Simulation summary

compound	system	functional	mean distance to the nearest neighbour [Å]	height between the outermost atoms [Å]	distance from a replaced site to the nearest atom of the rest of the film [Å]
Mo1 Nb1	(010) thin film, roughly 9 Å in thickness, a {110} face of the cubic parent, outermost molybdenum substituted with titanium	PBE	2.760	6.947	2.735